Calculations on monoclinic PdNi7 (space group P2/m) (+1.5% biaxial strain parallel to (001)) with DFT (PBEsol) yield a longest Pd–neighbour distance in the first coordination sphere of 2.555 angstrom and a strain perpendicular to the (001) plane of -0.986 %.

With DFT (PBE), we obtain for α-cristobalite germania (space group P4_12_12) a ΔE relative to C2221 of -28.22 meV per atom.

Calculations on triclinic Sr2VRuO6 (space group P-1) with PBE+U yield an atomic volume of 12.2 A^3/atom.

Calculations on trigonal Mg2CdZnO4 (space group P3m1) with PET-MAD-S 1.6 (machine-learned potential) yield an atomic volume of 12.8 A^3/atom.

Calculations on trigonal zirconium ditelluride (space group P-3m1) (same cell size and shape as TiTe2) with PBE+D3(BJ) yield a mean nearest-neighbor separation of 2.838 angstrom and an average of the 6 shortest interatomic distances from the Zr site of 2.838 angstrom.

With DFT (LDA), we obtain for orthorhombic NiCo3Si8 (space group Cmmm) a theoretical density of 5.181 g/cm^3, a mean nearest-neighbor separation of 2.277 angstrom, a lattice constant a of 7.484 angstrom, a length of lattice vector b of 10.57 angstrom, a lattice parameter c of 3.730 angstrom and an average of the 8 shortest interatomic distances from the Ni site of 2.310 angstrom.

With vdW-DF-C09, we obtain for Ti3NbN4 (space group Pm-3m) a compression modulus of 308 GPa.

With WC, we obtain for Ag5CuSn2 (space group Pmm2) (remark: doubtful: it includes the strain energy of another functional's geometry) a formation energy of 0.01 eV atom⁻¹.

With rev-vdW-DF2, we obtain for hexagonal WReTe4 (space group P-6m2) a near-Fermi-level density of states (DOS, window half-width ≈ 0.2 eV) of 0.588 states/eV per atom.

Calculations on NbWS3Te (space group P3m1) (-0.8% biaxial strain in the (0001) plane) with rev-vdW-DF2 yield a near-Fermi-level density of states (DOS, window half-width ≈ 0.2 eV) of 0.470 states/eV per atom.

With DFT (PBE), we obtain for rhombohedral InAlO3 (space group R3) (-1.5% biaxial strain parallel to (0001)) a theoretical energy gap of 2.80 eV.

Calculations on Pt2Si3 (space group P63/mmc) (-1.5% biaxial strain in the (0001) plane) with revPBE yield an atomic volume of 16.1 A^3/atom.

With DFT (PBE), we obtain for tetragonal Pt2GeSi (space group P4/mmm) (at 8 GPa) a theoretical density of 13.64 g/cm^3, a mean nearest-neighbor separation of 2.629 angstrom and an average of the 12 shortest interatomic distances from the Pt site of 2.788 angstrom.

With DFT (LDA), we obtain for trigonal gallium tantalate (space group P3_121) a formation energy of -2.59 eV atom⁻¹.

Calculations on Ga3Ge2 (space group R-3m) with optB88-vdW yield a formation energy of 0.16 eV atom⁻¹.

Calculations on a sheet of HgZnBr4 with DFT (PBEsol) yield an average two-dimensional elastic modulus E2D of 20.17 N/m.